DFT results

compound & case & theory & remark & dissociation energy at 0 K [eV] \\
\hline
gas-phase reaction SiHClI⁻ → SiHI⁻ + Cl & - & ωB97M-V//ωB97X-D3(BJ) & not checked against measurements & 4.51 \\
the gas-phase dissociation HfF4(PH3)⁺ (in loosely held pieces) → HfF3(PH3)⁺ + F & - & ωB97M-V//ωB97X-D3(BJ) & not checked against measurements & 3.25 \\
gas-phase dissociation SiH2=NH⁻ → SiH2N + H⁻ & parent molecule: silanimine & ωB97M-V//ωB97X-D3(BJ) & not checked against measurements & 4.24 \\
O⁻ + SeO2 dissociation channel of isolated SeO3⁻ & - & ωB97M-V//ωB97X-D3(BJ) & not checked against measurements & 3.83 \\